Calculated properties

With r²SCAN, we obtain for Ti<sub>5</sub>MoFe<sub>4</sub> (space group P4/mmm) a mean Bader basin volume V<sub>Bader</sub> of Ti of 9.6 Å^3, a mean Bader basin volume V<sub>Bader</sub> of Mo of 19.6 Å^3 and a mean Bader basin volume V<sub>Bader</sub> of Fe of 16.4 Å^3.